{"compound": "O-loss channel forming MoOCl2(AsH3)⁻ in DEA to gaseous MoO2Cl2(AsH3)", "method": "CCSD(T)//ωB97X-D3(BJ)", "remark": "not checked against measurements; some of this molecule's thresholds have a large triples correction", "0 K thermochemical threshold energy [eV]": 3.89}